First-principles data

[r2SCAN+rVV10] PdPuI6 in C2/m: sizes of spin moments (with spin-orbit coupling, Pu) = 4.28 μB
[r2SCAN] monoclinic Zn2Eu2P3 in C2/m: formation energy = -1.0 eV per atom
[HSE06] C4H14I6N2Pb in P21/c: calculated band gap = 2.8 eV
[r2SCAN] orthorhombic Zn6Ni5 in Immm: plasma frequency = 4.89 eV, rms Fermi velocity = 4.99 ×10⁵ m/s, resistivity times mean free path = 11.6 ×10⁻¹⁶ Ω m², lowest plasma frequency = 4.31 eV, highest plasma frequency = 5.46 eV, resistivity times mean free path along best axis = 9.43 ×10⁻¹⁶ Ω m²
[r2SCAN+rVV10] tetragonal BiLaOTe2 in P4/nmm: electrons per atom (filled shells, La 5d) = 1.3, band centre from the valence band top (filled shells, La 5d) = -3.06 eV, electrons per atom (filled shells, La 4f) = 0.2, band centre from the valence band top (filled shells, La 4f) = -2.28 eV, electrons per atom (filled shells, Bi 6s) = 1.9, band centre from the valence band top (filled shells, Bi 6s) = -10.79 eV
[r2SCAN] tetragonal ZnNi3Fe2 in P4/mmm: shear modulus = 81.5 GPa, Young's modulus = 213 GPa, Poisson ratio = 0.31, density = 8.64 g/cm³, hydrostatic bulk modulus = 184 GPa, universal anisotropy index = 1.0
[r2SCAN+U] orthorhombic VFeO4 in Imma: electron density of states mass = 1.8 m_e, effective density of conduction states at 300 K = 5.9e+19 per cm³, distance to the next conduction band of its spin = 0.47 eV, hole mass = 3.0 m_e, hole density of states mass = 6.6 m_e, effective density of valence states at 300 K = 4.2e+20 per cm³
[r2SCAN+U] trigonal VMg2K3F9 in P-3m1: field gradient Vzz (Mg) = 0.039 ×10²¹ V/m², field gradient's asymmetry (Mg) = 0.00, quadrupole coupling size (Mg) = 0.186 MHz, highest NQR line (Mg) = 0.056 MHz, field gradient Vzz (V) = -0.118 ×10²¹ V/m², field gradient's asymmetry (V) = 0.00
[r2SCAN] hexagonal Y3Ca in P-6m2: net magnetic moment = 0.1 μB per atom
[r2SCAN] orthorhombic Sn2InPt2PdY3 in Amm2: states at the Fermi level = 0.36 per eV per atom
[r2SCAN] ZnSn2O5 in Cmcm: electrons per atom (filled shells, O 2p) = 5.1, band centre from the valence band top (filled shells, O 2p) = -2.77 eV
[HSE06] rhombohedral SnTi2C in R-3m: calculated band gap = 0.0 eV
[HSE06] monoclinic PaNa3Cl7 in Cm: calculated band gap = 3.3 eV
[r2SCAN+rVV10] monoclinic C10H11MnO3 in P21/m: shear modulus = 6.5 GPa, Young's modulus = 16.6 GPa, Poisson ratio = 0.27, density = 1.65 g/cm³, hydrostatic bulk modulus = 12.0 GPa, universal anisotropy index = 0.88
[r2SCAN+U shifted to the HSE06 gap] triclinic Ni9O10 in P-1: refractive index at 589 nm (at 13° from c) = 2.47, refractive index at 589 nm (at 21° from a) = 2.98, refractive index at 589 nm (at 34° from b) = 3.28
[r2SCAN] monoclinic IrRhW in P21/m: interband ε2 (0.5 eV) = 68, interband ε2 (0.75 eV) = 54, interband ε2 (1 eV) = 49, interband ε2 (1.25 eV) = 46, interband ε2 (1.5 eV) = 36, interband ε2 (2 eV) = 35
[r2SCAN] orthorhombic Sn2MgSr in Pnma, tin-119 Mössbauer spectra: mean isomer shift against CaSnO3 or SnO2 = 2.05 mm/s
[r2SCAN] monoclinic IrSm2LiO6 in P21/c: mean Bader basin volume (Li) = 2.9 Å³, mean Bader basin volume (Sm) = 14.7 Å³, mean Bader basin volume (Ir) = 10.9 Å³, mean Bader basin volume (O) = 12.4 Å³
[r2SCAN] orthorhombic AgCu3La4 in Pmm2: mean Bader charge (La) = 1.15 e, mean Bader charge (Cu) = -1.11 e, mean Bader charge (Ag) = -1.25 e
[r2SCAN] rhombohedral Ag4SrSb2 in R-3m: permittivity at 633 nm (ε1) = 14, permittivity at 633 nm (ε2) = 23
[r2SCAN+rVV10] monoclinic CrSbS3 in P21/m: mean Bader basin volume (Cr) = 10.2 Å³, mean Bader basin volume (Sb) = 19.8 Å³, mean Bader basin volume (S) = 25.4 Å³
[r2SCAN] trigonal RhFe2Ba3O9 in P-3m1: mean field temperature = 925 K, Curie Weiss temperature = -744 K
[r2SCAN] orthorhombic HfAsSe in Immm: states at the Fermi level per eV per atom of its element (Hf 5d) = 0.21, states at the Fermi level per eV per atom of its element (As 4s) = 0.003, states at the Fermi level per eV per atom of its element (As 4p) = 0.13, states at the Fermi level per eV per atom of its element (Se 4p) = 0.053
[r2SCAN] monoclinic ZnAg2F5 in Cc: hole mass (at 20° from [10−1]) = 6.1 m_e, hole mass (along b) = 9.7 m_e, hole mass (at 8° from [101]) = 15 m_e
[r2SCAN] tetragonal Au5MgGe in P4/mmm: field gradient Vzz (Mg) = 0.18 ×10²¹ V/m², field gradient's asymmetry (Mg) = 0.00, quadrupole coupling size (Mg) = 0.842 MHz, highest NQR line (Mg) = 0.253 MHz, field gradient Vzz (Ge) = 3.27 ×10²¹ V/m², field gradient's asymmetry (Ge) = 0.00
[r2SCAN] ScSn in Cmcm: interband ε2 (3 eV) = 16, interband ε2 (5 eV) = 11
[r2SCAN] tetragonal SnAg2Y2 in P4/mbm: permittivity at 633 nm (ε1) = 3.5, permittivity at 633 nm (ε2) = 18
[HSE06] Rb2LiFeMo3O12 in Pnma: calculated least direct gap = 4.00 eV
[r2SCAN+U] SrMnPuO6 in P-31c: formation energy = -2.5 eV per atom
[r2SCAN+U+rVV10] Al2TiBr8 in Pnnm: bulk modulus = 11 GPa
[r2SCAN] monoclinic Ag2Sr2Ge in C2/c: unscreened plasma energy of free electrons = 1.51 eV, least unscreened plasma energy over polarisations = 1.20 eV, lowest plasmon = 10.04 eV, plasmonic quality −ε1/ε2 at 633 nm = 0.20, sunlight absorbed by an opaque piece = 44 %, daylight through a 10 nm film = 29 %
[r2SCAN] Cs4Sr3F10 in I4/mmm: electron density of states mass = 0.54 m_e, effective density of conduction states at 300 K = 1e+19 per cm³, distance to the next conduction band = 0.42 eV, hole density of states mass = 36 m_e, effective density of valence states at 300 K = 5.3e+21 per cm³, distance to the next valence band = 0.01 eV